We ran rev-vdW-DF2//r2SCAN+rVV10 on ZrCl<sub>4</sub> on α-cristobalite SiO<sub>2</sub> (101) with 4.9 CH<sub>3</sub> groups bonded to Si per square nanometre (coverage 0.61 × 10¹⁴ cm⁻², molecular state) (remark: not checked against measurements) and found that its adsorption energy (negative if bound) is -0.29 eV.
We ran r2SCAN on HSE06 geometries on an Ag dopant on a Ga site in indium gallium zinc oxide (InGaZnO<sub>4</sub>) (P2/m, monoclinic) (Ga and Zn ordered in rows, charge -1, spin 1/2, about Cs symmetry, nucleus: O with 1 Ag at 2.09 Å and 3 In at 2.16 to 2.19 Å, 2.09 Å from the atom with the most spin) (remark: in a test radical the isotropic part was over 25% off the all-electron value) and found that its isotropic ¹⁷O hyperfine coupling a is -54.0 MHz and its axial ¹⁷O hyperfine coupling b (A∥ = a + 2b) is -20.3 MHz.
When bis(ethylcyclopentadienyl)ruthenium adsorbed on a full inhibitor layer of C6H6 (bound by C6H6 → C6H6*; 2.5 per nm²), less one molecule per cell, on bare Ru(0001) slab (surface cell area 1.57 nm²) is calculated with transition-state theory on r2SCAN+rVV10 (remark: not checked against measurements; with estimated vibrations), the Arrhenius activation energy of molecular desorption (250 °C) is 0.84 eV, the log10 of the prefactor of molecular desorption in s⁻¹ (250 °C) is 18.2, the log10 of the rate constant of molecular desorption in s⁻¹ (150 °C) is 8.2, the log10 of the rate constant of molecular desorption in s⁻¹ (250 °C) is 10.2 and the log10 of the rate constant of molecular desorption in s⁻¹ (350 °C) is 11.5.
When the band of the rock of SiH3 bonded to Si (mixed with the motion of the slab's own bonds; 4 modes per cell) at the reacting site after the step Si2H6(g) → SiH3* + SiH3* (at the two atoms of one dimer (bare Si and bare Si)) on Si(001)-2×1 with adsorbed H on all spectator sites (2.4 nm² surface cell) is calculated with r2SCAN+rVV10 (remark: the product may have lower forms), the share of the named motion in the band is 80 %.
We ran r2SCAN+rVV10 on the reaction Na-O + H2O → Na-OH + H-O of one molecule with one Na-O bond in amorphous Na2Si2O5 (at one 2.2 Å bond picked for a low transition state and for a low product, with the attacked Na bonded to 3 O, and the leaving O to 1 Si and 2 Na at angles of 87° and 145° to the bond) (remark: barely checked against measurements; a learned potential made the glass; other bonds change too; probably about 0.2 eV too low, to judge by coupled cluster on molecules; the search is unsure in glasses with a metal; the product is barely a minimum) and found that its transition-state energy (relative to the free gas and the empty glass) is -1.02 eV and its activation barrier (from the molecule's lowest state beside the bond) is 0.25 eV.
When MoOF<sub>2</sub> adsorbed on the Mo (321) facet is calculated with rev-vdW-DF2 (remark: this method missed its lab check; some starts fell apart, so it may be short-lived), the adsorption energy (negative if bound) is -5.50 eV and the formation energy (against Mo(s), HF(g), H2O(g) and H2(g)) is -4.08 eV.
We ran r²SCAN on a pair made of H in an interstitial position and a vacant Hf site in baddeleyite-type hafnium(IV) oxide (charge -3, atom: Hf with 7 O at 1.94 to 2.38 Å, 2.9 Å from the defect) and found that its Bader charge of Hf (ground state) is 2.61 e and its change in the Bader charge of Hf (from the perfect crystal) is -0.04 e.
We ran r2SCAN with semicore states on an O atom (bonded to 3 In at 2.06 to 2.09 Å) (the lower in coupling of 2 such) in amorphous In-Ga-Zn oxide (In:Ga:Zn = 4:1:1) (defect-free, quenched sample 1) (remark: such values missed their lab check; a learned potential made the glass) and found that its quadrupole coupling C_Q of ¹⁷O is 3.37 MHz.
We ran r2SCAN+rVV10//rev-vdW-DF2 on CCCHO(ads) → CCCO(ads) + H(ads) on the Rh(211) surface (remark: not checked against measurements; the slab's lower magnetic state isn't used) and found that its reaction energy (each species adsorbed separately) is -0.44 eV.